DFT results

Calculations on Cu5AgRu2 [P3m1, #156] (on the lattice of Ru2NiCu5) with r²SCAN+rVV10 (remark: doubtful: the average over energy may be far from the value at the Fermi level itself, and can even change the other way) yield a D(E) averaged from about 0.2 eV below to about 0.2 eV above E_F of 0.708 states/eV per atom. With HSE, we obtain for RbLa2TlSe4 [P-6m2] an effective mass of electrons of 0.78 m0. Calculations on Ga5P2AsSb2 [I-4m2, #119] with PET-OMAD-S+D3(BJ) (machine-learned potential) yield a lowest q = 0 optical phonon frequency ν_opt (minus sign if imaginary) of 43.12 cm-1. With r²SCAN+rVV10, we obtain for TaCoTe5 [Cmcm] an average volume per atom of 26.0 Å³ per atom. Calculations on Ti2Ta2NiCo6 [P3m1, #156] with r²SCAN yield a D(E) averaged from about 0.4 eV below to about 0.4 eV above E_F of 0.864 states/eV per atom. Calculations on BiIrSe [P213, #198] with HSE yield a lattice parameter a of 6.307 angstrom, a ρ of 12.71 g/cm^3, a mean nearest-neighbour distance of 2.595 angstrom, a shortest Se–neighbor distance in the first coordination shell of 2.548 angstrom and a longest Se–neighbour distance in the first coordination sphere of 2.725 angstrom. In the lab, BiIrSe (P213) shows a = 6.29 Å (pyrite type, 298 K, ordered) and a density of 12.82 g/cm³ (pyrite type, 298 K, ordered, X-ray density). Calculations on Mg4N2Se [Cmcm, #63] with GGA-PBEsol yield a hole effective mass (harmonic mean over directions) of 0.519 m0. With PET-OMAD-S (machine-learned potential), we obtain for Hg2Sn4S3Te3 [Pm, #6] (at 3 GPa) an average volume per atom of 26.9 Å³ per atom. Calculations on GeH3F [P21/c] with rev-vdW-DF2 yield a formation energy of -0.53 eV atom⁻¹. Calculations on Ga2Al6P6BiSb [Cm] (at 1.5 GPa) with r²SCAN yield an average volume per atom of 22.3 Å³ per atom. Calculations on Sc8AsP3Se4 [R-3m, #166] with r²SCAN+SOC yield a theoretical E_gap of 0.00 eV. Calculations on ilmenite NbLiO3 (+3.6% shear strain between [1-100] and [0001]) with HSE yield a mean nearest-neighbour distance of 1.924 angstrom, a shortest Nb–neighbor distance in the first coordination shell of 1.872 angstrom and a longest Nb–neighbour distance in the first coordination sphere of 2.124 angstrom. With DFT-LDA, we obtain for Cu2YBaSi2 [P-3m1, #164] a formation energy of -0.52 eV atom⁻¹. With OFR2, we obtain for TaZn7 [Fm-3m] (+1.5% uniaxial strain along [111]) (remark: doubtful) an energy relative to the unstrained structure of 0.894 meV per atom. Calculations on VCrB2 [Cm] with DFT-LDA yield a D(E) averaged from about 0.4 eV below to about 0.4 eV above E_F of 0.552 states/eV per atom. Calculations on CdPb5Se3Te3 [P3m1, #156] (-3% biaxial strain in the (11-20) plane) with GGA-PBEsol yield an average volume per atom of 28.7 Å³ per atom.